{"formula": "wurtzite GaN", "sg": "P63mc", "case": "Fe on Ga's site next to P on N's site, charge +1, spin 2, about C3v symmetry, nucleus: Ga with 4 N at 1.96 Å, 5.58 Å from the atom with the most spin", "xc": "DD-PBE0 on HSE06 geometries", "remark": "may be spin-contaminated", "⁶⁹Ga quadrupolar coupling constant C_Q [MHz]": 0.04, "Voronoi spin population of the atom [electrons]": 0.000}